Calculated properties

When Ta(NMe2)5 adsorbed on Si(111), with one CH3 on each top Si atom (coverage 0.87 per nm², intact) is calculated with r²SCAN+rVV10, the adsorbate net charge from Bader analysis is 0.00 e and the E_vac(after adsorption) − E_vac(before adsorption) is -0.27 eV.
When SiH2OC(CH3)(CHC(CH3)(O)) adsorption on Co/Si-terminated CoSi(100) is calculated with rev-vdW-DF2, the q_ads (Bader) is -1.24 e, the work-function difference between the surface with and without the adsorbate, one adsorbate per 1.17 nm² is -0.08 eV and the harmonic ν_max of the adsorbate is 3057 cm^-1.
When ZnMe2 adsorbed on Ru(0001), with a full layer of H in fcc hollows (coverage 0.99 per nm², intact) is calculated with r²SCAN+rVV10, the adsorbate net charge from Bader analysis is -0.01 e and the adsorbate-induced work function change is -0.03 eV.
We ran rev-vdW-DF2 on CH3CNCH3 adsorbed on RhAl(110) exposing both Al and Rh atoms and found that its q_ads (Bader) is -0.59 e, its work-function difference between the surface with and without the adsorbate, one adsorbate per 1.01 nm² is -0.90 eV and its harmonic ν_max of the adsorbate is 3045 cm^-1.
We ran rev-vdW-DF2 on CH3C(CH3)NCH adsorbed on NiSi(111) exposing both Ni and Si atoms and found that its q_ads (Bader) is -1.34 e, its work-function difference between the surface with and without the adsorbate, one adsorbate per 1.16 nm² is -1.31 eV and its harmonic ν_max of the adsorbate is 3044 cm^-1.
We ran r²SCAN+rVV10 on W(NtBu)2(NMe2)2 adsorbed on bare Co(0001) (coverage 0.68 per nm², intact) (remark: the program warned about an electronic state) and found that its adsorbate net charge from Bader analysis is -0.24 e, its adsorbate-induced work function change is -1.76 eV and its absolute value of the Hirshfeld magnetic moment on the adsorbate is 0.21 μB.
We ran r²SCAN+rVV10 on SOCl2 adsorbed on bare NiAl(110) (coverage 1.08 per nm², intact) (remark: at best metastable, as a reacted form is lower in r2SCAN+rVV10) and found that its adsorbate net charge from Bader analysis is -0.15 e and its adsorbate-induced work function change is 0.30 eV.
We ran r²SCAN+rVV10 on SiH4 adsorbed on AlN(0001), with three F for every four top Al atoms (coverage 1.00 per nm², intact) (remark: the slab has an unscreened polarization field; a bond of the surface opens) and found that its adsorbate net charge from Bader analysis is 0.06 e and its E_vac(after adsorption) − E_vac(before adsorption) is 0.30 eV.
We ran r²SCAN+rVV10 on the O3 + chlorinated monoclinic HfO2(-111) system with 2.3 terminal and 6.9 bridging Cl per nm² (coverage 0.76 per nm², intact) (remark: at best metastable, as a reacted form is lower in r2SCAN+rVV10) and found that its adsorbate net charge from Bader analysis is -0.05 e and its E_vac(after adsorption) − E_vac(before adsorption) is -0.12 eV.
We ran r²SCAN+rVV10 on EtOH adsorbed on bare θ-TaN(0001), ending in Ta (coverage 1.12 per nm², intact) (remark: the surface is metastable, as it has a lower form; at best metastable, as a reacted form is lower in r2SCAN+rVV10) and found that its adsorbate net charge from Bader analysis is -0.03 e and its adsorbate-induced work function change is -1.30 eV.
When CH3OH(ads) on CH2CHCH2-precovered Rh(111) with a CH2CHCH2 areal density of 3.0 × 10^14 cm⁻² (1.01 nm² cell) is calculated with rev-vdW-DF2, the q_ads (Bader) is -0.07 e, the change in work function due to adsorption is 0.16 eV and the harmonic ν_max of the adsorbate is 3291 cm^-1.
We ran rev-vdW-DF2 on CH2CHO adsorbed on Mo(110) and found that its q_ads (Bader) is -1.04 e, its work-function difference between the surface with and without the adsorbate, one adsorbate per 1.12 nm² is -0.32 eV and its harmonic ν_max of the adsorbate is 3034 cm^-1.
We ran r²SCAN+rVV10 on SiCl4 adsorbed on Si-CH3-terminated a-SiO2 (4.1 Si-CH3 nm⁻²) (coverage 0.69 per nm², intact) (remark: one small patch, and a learned potential made the glass; at best metastable, as a reacted form is lower in r2SCAN+rVV10) and found that its adsorbate net charge from Bader analysis is 0.01 e and its E_vac(after adsorption) − E_vac(before adsorption) is 0.05 eV.
We ran r²SCAN+rVV10 on SiMe3Cl adsorbed on hydroxylated wurtzite ZnO(10-10), with 3.0 terminal OH, 3.0 bridging OH and 3.0 H2O per nm² (coverage 0.75 per nm², intact) (remark: at best metastable, as a reacted form is lower in r2SCAN+rVV10) and found that its adsorbate net charge from Bader analysis is 0.01 e and its E_vac(after adsorption) − E_vac(before adsorption) is -0.39 eV.
When atomic Cl on Cl-precovered Ir(111) (6.8 Cl/nm²) (1.03 nm² cell) is calculated with rev-vdW-DF2, the q_ads (Bader) is -0.38 e, the change in work function due to adsorption is 0.42 eV and the harmonic ν_max of the adsorbate is 287 cm^-1.
When Si(CH3)2(CHCH2) adsorbed on Al-terminated θ-CuAl2(001) is calculated with rev-vdW-DF2, the q_ads (Bader) is -1.81 e, the work-function difference between the surface with and without the adsorbate, one adsorbate per 1.46 nm² is -0.05 eV and the harmonic ν_max of the adsorbate is 3015 cm^-1.
When SiMe4 adsorbed on TiN(111), with a full layer of O in the places of the next N, and H on one O in three (coverage 1.08 per nm², intact) is calculated with r²SCAN+rVV10 (remark: an idealized termination), the adsorbate net charge from Bader analysis is 0.03 e and the adsorbate-induced work function change is -0.04 eV.
We ran r²SCAN+rVV10 on SiF2 on clean anatase TiO2(101) (coverage 0.86 per nm², intact) (remark: the gap nearly closes, so it's sensitive to the cell and method) and found that its adsorbate net charge from Bader analysis is 1.62 e and its E_vac(after adsorption) − E_vac(before adsorption) is -0.30 eV.
We ran rev-vdW-DF2 on CCHCHC(ads) on Si-terminated TiSi2(111), C54 phase (remark: the surface itself rearranges) and found that its q_ads (Bader) is -3.31 e, its work-function difference between the surface with and without the adsorbate, one adsorbate per 1.36 nm² is -0.16 eV and its harmonic ν_max of the adsorbate is 3055 cm^-1.
When InI3 bound to hydroxylated α-Al2O3(0001), areal density of bridging OH 15.3/nm² (coverage 0.73 per nm², intact) is calculated with r²SCAN+rVV10, the adsorbate net charge from Bader analysis is -0.06 e and the E_vac(after adsorption) − E_vac(before adsorption) is 1.77 eV.
When CHCHCH adsorbed on the Ni (111) facet is calculated with rev-vdW-DF2, the q_ads (Bader) is -0.66 e, the work-function difference between the surface with and without the adsorbate, one adsorbate per 0.85 nm² is -0.60 eV and the harmonic ν_max of the adsorbate is 2982 cm^-1.
We ran rev-vdW-DF2 on Co(CH3C(O)CHC(CH2)O)(acac) adsorbed on Si-terminated CoSi2(111) (acac: acetylacetonate) and found that its q_ads (Bader) is -2.25 e, its work-function difference between the surface with and without the adsorbate, one adsorbate per 1.49 nm² is -1.40 eV and its harmonic ν_max of the adsorbate is 3117 cm^-1.
We ran r²SCAN+rVV10 on Hf(NMe2)4 adsorbed on Si0.5Ge0.5(100)-(2×1), with one H on each dimer atom (coverage 0.82 per nm², intact) (remark: one random arrangement of the alloy) and found that its adsorbate net charge from Bader analysis is 0.00 e and its E_vac(after adsorption) − E_vac(before adsorption) is -0.25 eV.
We ran rev-vdW-DF2 on AlCl3F on Al-terminated Al3Ta(110) and found that its q_ads (Bader) is -1.82 e, its work-function difference between the surface with and without the adsorbate, one adsorbate per 1.4 nm² is 0.54 eV and its harmonic ν_max of the adsorbate is 419 cm^-1.